Computed values

Crystal  Space group  Case  Theory  Mean electron mass [m_e]
Zn6SSe3Te2  P3m1  -  optB88-vdW  0.08
CdMgSSe  P3m1  +0.5% biaxial strain in the (11-20) plane  DFT (PBEsol)  0.16